Computed values

## InGaZnO4 in the amorphous phase, In atom (neighbours O at 2.13, 2.17, 2.18, 2.25, 2.32 and 2.50 Å; nearest metal Zn at 3.06 Å; 4.35 Å from the defect) at an O vacancy (charge +1; the missing O was bonded to 1 In, 1 Ga and 2 Zn; nearest metals Zn at 1.6 Å, Ga at 1.9 Å, Zn at 2.3 Å, In at 3.0 Å and Ga at 3.2 Å)
LAK on r2SCAN geometries results
remark: not checked against measurements; a learned potential made the glass; the structure isn't a minimum in HSE06; the isotropic part lacks core polarization; this form is never the stable one in HSE06
¹¹⁵In isotropic hyperfine coupling constant: 49.7 MHz
principal hyperfine parameter A_ii of ¹¹⁵In (smallest in magnitude): 49.2 MHz
¹¹⁵In HFCC (intermediate-magnitude principal component): 49.4 MHz
¹¹⁵In hyperfine coupling tensor principal component (largest in magnitude): 50.6 MHz

## amorphous indium gallium zinc oxide with an atomic ratio of In:Ga:Zn = 2:1:1, In atom (neighbours O at 2.10, 2.18, 2.18, 2.20, 2.29 and 2.39 Å; nearest metal In at 3.20 Å; 5.14 Å from the defect) at an O vacancy (charge +1; the missing O was bonded to 3 In and 1 Zn; nearest metals In at 1.9 Å, Zn at 2.2 Å, In at 2.3 Å, In at 2.4 Å and Ga at 3.3 Å)
LAK on r2SCAN geometries results
remark: not checked against measurements; a learned potential made the glass; the isotropic part lacks core polarization; this form is never the stable one in HSE06
¹¹⁵In isotropic hyperfine coupling constant: 44.0 MHz
principal hyperfine parameter A_ii of ¹¹⁵In (smallest in magnitude): 43.4 MHz
¹¹⁵In HFCC (intermediate-magnitude principal component): 43.5 MHz
¹¹⁵In hyperfine coupling tensor principal component (largest in magnitude): 45.1 MHz

## non-crystalline In-Ga oxide of metal composition In:Ga = 3:1, In atom (neighbours O at 2.05, 2.10, 2.11, 2.11 and 2.22 Å; nearest metal In at 3.16 Å; 4.99 Å from the defect) at an O vacancy (charge +1; the missing O was bonded to 2 In and 2 Ga; nearest metals Ga at 1.8 Å, Ga at 2.2 Å, In at 2.5 Å, In at 2.6 Å and In at 3.6 Å)
LAK on r2SCAN geometries results
remark: not checked against measurements; a learned potential made the glass; it may ionize in a larger cell; the isotropic part lacks core polarization; this form is never the stable one in HSE06
¹¹⁵In isotropic hyperfine coupling constant: 184 MHz
principal hyperfine parameter A_ii of ¹¹⁵In (smallest in magnitude): 180 MHz
¹¹⁵In HFCC (intermediate-magnitude principal component): 180 MHz
¹¹⁵In hyperfine coupling tensor principal component (largest in magnitude): 191 MHz

## amorphous indium gallium zinc oxide with an atomic ratio of In:Ga:Zn = 1:2:1, In atom (neighbours O at 2.06, 2.14, 2.15, 2.18, 2.27 and 2.43 Å; nearest metal Zn at 3.11 Å; 4.31 Å from the defect) at an O vacancy (charge +1; the missing O was bonded to 3 Ga; nearest metals Ga at 1.7 Å, Ga at 2.7 Å, Ga at 3.2 Å, Zn at 3.3 Å and Zn at 3.4 Å)
LAK on r2SCAN geometries results
remark: not checked against measurements; a learned potential made the glass; the isotropic part lacks core polarization; this form is never the stable one in HSE06
¹¹⁵In isotropic hyperfine coupling constant: 60.4 MHz
principal hyperfine parameter A_ii of ¹¹⁵In (smallest in magnitude): 59.6 MHz
¹¹⁵In HFCC (intermediate-magnitude principal component): 60.3 MHz
¹¹⁵In hyperfine coupling tensor principal component (largest in magnitude): 61.2 MHz